DFT results

| Compound | Space group | Functional | VRH shear modulus G [GPa] | E_VRH [GPa] | Elastic tensor component C11 [GPa] | Elastic tensor component C12 [GPa] | Elastic tensor component C13 [GPa] | Elastic tensor component C33 [GPa] |
|---|---|---|---|---|---|---|---|---|
| Ti₂CoIr₂CuGa₂ | P4̄m2, tetragonal | MACE-MPA-0 (machine-learned potential) | 40.21 | 112.9 | 296.8 | 106.9 | 188.5 | 210.5 |
| La₂CuZnSi₂ | P6̄m2, hexagonal | PET-OMAD-S (machine-learned potential) | 45.83 | 115.4 | 167.3 | 51.00 | 53.70 | 93.24 |